| crystal | symmetry | method | result |
|---|---|---|---|
| Nb4Ru4Ir5 | I4/m | r2SCAN meta-GGA | Bader volume averaged over Nb sites 12.2 Å^3; Bader volume averaged over Ru sites 15.1 Å^3; Bader volume averaged over Ir sites 17.3 Å^3 |
| Cs4AgAuF | P21/m | r2SCAN meta-GGA | Bader volume averaged over Cs sites 50.1 Å^3; Bader volume averaged over Ag sites 67.3 Å^3; Bader volume averaged over Au sites 58.2 Å^3; Bader volume averaged over F sites 20.0 Å^3 |
| C12H34Cl2N4O2P2Pt | P-1 | r²SCAN+rVV10 | Bader volume averaged over Cl sites 33.7 Å^3 |
| 4Ha-niobium diselenide | - | r²SCAN+rVV10 | Bader volume averaged over Nb sites 13.7 Å^3; Bader volume averaged over Se sites 26.8 Å^3 |
| HoRuGe | Pnma | r2SCAN meta-GGA | Bader volume averaged over Ho sites 15.8 Å^3; Bader volume averaged over Ru sites 20.8 Å^3; Bader volume averaged over Ge sites 18.4 Å^3 |
| CaLaCrTiO6 | Pc | r²SCAN+U | Bader volume averaged over Ca sites 11.6 Å^3; Bader volume averaged over La sites 17.0 Å^3; Bader volume averaged over Cr sites 7.4 Å^3; Bader volume averaged over Ti sites 6.6 Å^3; Bader volume averaged over O sites 12.1 Å^3 |
| Sc6Co5Pt | Cmmm | r2SCAN meta-GGA | Bader volume averaged over Sc sites 10.6 Å^3; Bader volume averaged over Co sites 20.1 Å^3; Bader volume averaged over Pt sites 26.8 Å^3 |
| Bi2MnTiO6 | Pm | r²SCAN+U | Bader volume averaged over Bi sites 20.2 Å^3; Bader volume averaged over Mn sites 11.0 Å^3; Bader volume averaged over Ti sites 7.6 Å^3; Bader volume averaged over O sites 14.3 Å^3 |
| Rb3K2AgF6 | C2/m | r2SCAN meta-GGA | Bader volume averaged over Rb sites 25.0 Å^3; Bader volume averaged over K sites 19.2 Å^3; Bader volume averaged over Ag sites 21.7 Å^3; Bader volume averaged over F sites 16.7 Å^3 |
| Rb3Nd2HoTe6 | C2/m | r²SCAN+rVV10 | Bader volume averaged over Rb sites 29.8 Å^3; Bader volume averaged over Nd sites 21.6 Å^3; Bader volume averaged over Ho sites 17.8 Å^3; Bader volume averaged over Te sites 51.0 Å^3 |
| rhombohedral PrNiO3 | - | r²SCAN+U | Bader volume averaged over Pr sites 16.0 Å^3; Bader volume averaged over Ni sites 7.1 Å^3; Bader volume averaged over O sites 11.0 Å^3 |
| Zr6RuTe2 | P-62m | r2SCAN meta-GGA | Bader volume averaged over Zr sites 18.0 Å^3; Bader volume averaged over Ru sites 26.8 Å^3; Bader volume averaged over Te sites 30.2 Å^3 |
| PdAgAu4 | C2/m | r2SCAN meta-GGA | Bader volume averaged over Pd sites 15.9 Å^3; Bader volume averaged over Ag sites 15.3 Å^3; Bader volume averaged over Au sites 17.9 Å^3 |
| LaPt2Au3 | P6/mmm | r2SCAN meta-GGA | Bader volume averaged over La sites 21.4 Å^3; Bader volume averaged over Pt sites 19.5 Å^3; Bader volume averaged over Au sites 19.8 Å^3 |
| Rb6SeI2Br2 | C2/m | r²SCAN+rVV10 | Bader volume averaged over Rb sites 30.7 Å^3; Bader volume averaged over Se sites 55.7 Å^3; Bader volume averaged over I sites 64.2 Å^3; Bader volume averaged over Br sites 49.4 Å^3 |
| RbBiHgTe3 | Cmcm | r²SCAN+rVV10 | Bader volume averaged over Rb sites 28.9 Å^3; Bader volume averaged over Bi sites 25.9 Å^3; Bader volume averaged over Hg sites 26.7 Å^3; Bader volume averaged over Te sites 43.5 Å^3 |